First-principles data

With PET-OMat-S (machine-learned potential), we obtain for InS$_4$Sc$_8$ (No. 87) an average volume per atom of 20.9 Å³/atom.